Computed values

trigonal Al5As3BN3 (P3m1), neutral aluminum monovacancy (site 5 of 5), 48-atom cell, from the pure elements by DFT-r2SCAN => defect formation energy 0.05 eV
tetragonal HfN5Ti2Zr2 (I4mm), neutral titanium-on-zirconium antisite defect (site 2 of 2), 50-atom cell, from the pure elements by r²SCAN+SOC (remark: doubtful: it includes the strain energy of another functional's geometry) => defect formation energy 0.02 eV